First-principles data

SrCaAuGa intermetallic in R3m | PBEsol (remark: without LO-TO splitting) | ω_max(Γ) 187 1/cm